DFT results

Crystal  Symmetry  System  Method  Result
BaPd2P4  I4/mmm  (100) surface, 3.4 Å film  r2SCAN+rVV10  work function φ 4.7 eV
TiPtAu  I4mm  neutral Ti-on-Au antisite, 27-atom cell  v2-sregTM  electronic DOS in a window of about ±0.4 eV centered on the Fermi energy 0.683 states/eV per atom